{"formula": "monoclinic BrNbTe3", "sg": "C2/c, no. 15", "case": "temperature: 600, bands: hse06, carriers: electrons, doping: 19", "xc": "AMSET without the carriers' screening of phonons (r²SCAN's bands fitted to HSE06's, with spin-orbit coupling)", "relative contribution of polar optical phonons to electron scattering in the pure crystal at 600 K [%]": 85, "electron POP scattering rate at 600 K (undoped crystal) [per ps]": 91.2, "Seebeck coefficient calculated with AMSET at 600 K and an electron concentration of 10¹⁹ cm⁻³ [uV/K]": -453}
{"formula": "monoclinic I3NbTe", "sg": "P2/c, no. 13", "case": "temperature: 600, bands: hse06, carriers: electrons, doping: 19", "xc": "AMSET without the carriers' screening of phonons (r²SCAN's bands fitted to HSE06's, with spin-orbit coupling)", "relative contribution of polar optical phonons to electron scattering in the pure crystal at 600 K [%]": 80, "electron POP scattering rate at 600 K (undoped crystal) [per ps]": 258.7, "Seebeck coefficient calculated with AMSET at 600 K and an electron concentration of 10¹⁹ cm⁻³ [uV/K]": -473}
{"formula": "beta-As2Te3", "sg": "R-3m", "case": "temperature: 600, bands: hse06, carriers: electrons, doping: 19", "xc": "AMSET without the carriers' screening of phonons (r²SCAN's bands fitted to HSE06's, with spin-orbit coupling)", "relative contribution of polar optical phonons to electron scattering in the pure crystal at 600 K [%]": 85, "electron POP scattering rate at 600 K (undoped crystal) [per ps]": 39.0, "σ (AMSET, ne = 10¹⁹ cm⁻³, T = 600 K) [S/cm]": 383, "Seebeck coefficient calculated with AMSET at 600 K and an electron concentration of 10¹⁹ cm⁻³ [uV/K]": -301}
{"formula": "orthorhombic CsInSb4", "sg": "Pnma, no. 62", "case": "temperature: 600, bands: hse06, carriers: electrons, doping: 19", "xc": "AMSET without the carriers' screening of phonons (r²SCAN's bands fitted to HSE06's, with spin-orbit coupling)", "relative contribution of polar optical phonons to electron scattering in the pure crystal at 600 K [%]": 82, "electron POP scattering rate at 600 K (undoped crystal) [per ps]": 42.0, "σ (AMSET, ne = 10¹⁹ cm⁻³, T = 600 K) [S/cm]": 184, "Seebeck coefficient calculated with AMSET at 600 K and an electron concentration of 10¹⁹ cm⁻³ [uV/K]": -257}
{"formula": "tetragonal ordered Hg0.4Cd0.4Zn0.2Te", "sg": "I-4m2, no. 119", "xc": "AMSET without the carriers' screening of phonons (r²SCAN's bands fitted to HSE06's, with spin-orbit coupling)", "relative contribution of polar optical phonons to electron scattering in the pure crystal at 600 K [%]": 97, "thermoelectric power factor (PF) anisotropy ratio, best/worst axis, with electron doping optimised for the best axis (AMSET, T = 600 K)": 1.1, "AMSET power factor at 600 K and optimal electron doping along the most favourable axis [μW/(cm K²)]": 4.3, "σ (AMSET, ne = 10¹⁹ cm⁻³, T = 600 K) [S/cm]": 423, "electron drift mobility μ computed using AMSET at a carrier density of 10¹⁹ cm⁻³ and 600 K [cm²/Vs]": 264}
{"formula": "Ge2Te3", "sg": "R-3", "case": "temperature: 600, bands: hse06, carriers: electrons, doping: 19", "xc": "AMSET without the carriers' screening of phonons (r²SCAN's bands fitted to HSE06's, with spin-orbit coupling)", "relative contribution of polar optical phonons to electron scattering in the pure crystal at 600 K [%]": 69, "electron POP scattering rate at 600 K (undoped crystal) [per ps]": 27.6, "Seebeck coefficient calculated with AMSET at 600 K and an electron concentration of 10¹⁹ cm⁻³ [uV/K]": -451}
{"formula": "tetragonal BeSb2Sn", "sg": "I-42d, no. 122", "xc": "AMSET without the carriers' screening of phonons (r²SCAN's bands fitted to HSE06's, with spin-orbit coupling)", "relative contribution of polar optical phonons to electron scattering in the pure crystal at 600 K [%]": 93, "thermoelectric power factor (PF) anisotropy ratio, best/worst axis, with electron doping optimised for the best axis (AMSET, T = 600 K)": 6.4, "AMSET power factor at 600 K and optimal electron doping along the most favourable axis [μW/(cm K²)]": 66.0, "σ (AMSET, ne = 10¹⁹ cm⁻³, T = 600 K) [S/cm]": 345, "electron drift mobility μ computed using AMSET at a carrier density of 10¹⁹ cm⁻³ and 600 K [cm²/Vs]": 212}
{"formula": "orthorhombic Cu3TaTe4", "sg": "Fmm2, no. 42", "xc": "AMSET without the carriers' screening of phonons (r²SCAN's bands fitted to HSE06's, with spin-orbit coupling)", "relative contribution of polar optical phonons to electron scattering in the pure crystal at 600 K [%]": 94, "thermoelectric power factor (PF) anisotropy ratio, best/worst axis, with electron doping optimised for the best axis (AMSET, T = 600 K)": 1.8, "AMSET power factor at 600 K and optimal electron doping along the most favourable axis [μW/(cm K²)]": 36.7, "σ (AMSET, ne = 10¹⁹ cm⁻³, T = 600 K) [S/cm]": 38, "electron drift mobility μ computed using AMSET at a carrier density of 10¹⁹ cm⁻³ and 600 K [cm²/Vs]": 24}
{"formula": "tetragonal PdS", "case": "temperature: 600, bands: hse06, carriers: electrons, doping: 19", "xc": "AMSET without the carriers' screening of phonons (r²SCAN's bands fitted to HSE06's, with spin-orbit coupling)", "relative contribution of polar optical phonons to electron scattering in the pure crystal at 600 K [%]": 86, "electron POP scattering rate at 600 K (undoped crystal) [per ps]": 9.4, "σ (AMSET, ne = 10¹⁹ cm⁻³, T = 600 K) [S/cm]": 358, "Seebeck coefficient calculated with AMSET at 600 K and an electron concentration of 10¹⁹ cm⁻³ [uV/K]": -317}